{"formula": "Sc5Ni9Si7", "sg": "P-6", "xc": "r2SCAN", "imaginary part of the dielectric constant due to interband transitions at 3 eV": 14, "imaginary part of the dielectric constant due to interband transitions at 5 eV": 7.9}
{"formula": "Mg₂Cu₅Zn", "sg": "P4/mmm, tetragonal", "xc": "r2SCAN", "ρ × λ (worst axis) [×10⁻¹⁶ Ω m²]": 8.39}